Computed values

## Ag$_{2}$RaSiTe$_{4}$ (space group I222, orthorhombic)
r2SCAN results
volume per atom: 33.9 Å3/atom